First-principles data

Within EV93, triclinic C6H5IN2 [P-1] (remark: doubtful) is found to have a me* of 4.58 m_e.

Within r²SCAN, In4Ga3P3As4 [R3m] (at 4.5 GPa) is found to have a calculated direct gap Eg,dir of 0.580 eV.

Within DFT-LDA, MgIrAgIn [P-43m] is found to have a DOS within ~0.4 eV of EF of 0.371 states/eV per atom.

Within B1WC, triclinic Zn2Ag3CuSi2S8 [P1] (+1% uniaxial strain along [010]) is found to have a calculated direct gap Eg,dir of 2.411 eV.

monoclinic AuFeSb4 [P2/m] (+1.5% biaxial strain in the (001) plane) was studied in PBEsol+DMFT, where its largest long-lived d-shell local moment in the paramagnetic state equals 0.526 Bohr magnetons, its maximum instantaneous local moment of a d shell equals 1.720 Bohr magnetons and its ratio of the quasiparticle effective mass to the band mass equals 1.432.

Within GGA-PBEsol, tetragonal CoLa2MgC [P4/mmm] (at 4 GPa) is found to have a DOS within ~0.2 eV of EF of 0.703 states/eV per atom.

Ir2Ni [P-3m1] was studied in HSE, where its volume equals 13.0 Å³ per atom.

monoclinic AuV2 [C2/m] was studied in PET-OMat-S (machine-learned potential), where its GH equals 53.96 GPa, its Young's modulus (Voigt–Reuss–Hill average) equals 145.1 GPa, its VRH Poisson's ratio equals 0.344, its longitudinal wave speed cL in a polycrystal equals 4.524 km/s, its polycrystalline shear wave velocity equals 2.204 km/s and its Debye temperature (elastic) equals 299.6 K.

tetragonal PbCo4Sc5 [P4/mmm] was studied in PBEsol+DMFT, where its largest long-lived d-shell local moment in the paramagnetic state equals 0.222 Bohr magnetons, its maximum instantaneous local moment of a d shell equals 1.419 Bohr magnetons and its ratio of the quasiparticle effective mass to the band mass equals 1.323.

orthorhombic CuC2N3 [Pnma] was studied in r²SCAN (remark: doubtful), where its me* equals 0.62 m_e.

Within GW (G0W0 from r2SCAN), scheelite-type WBaO4 [I4_1/a] (-3.6% uniaxial strain along [001]) is found to have a calculated band gap Eg of 7.16 eV.

Within EAM (force field), PdPt4 [C2/m] (-1% uniaxial strain along [010]) is found to have a volume of 14.9 Å³ per atom.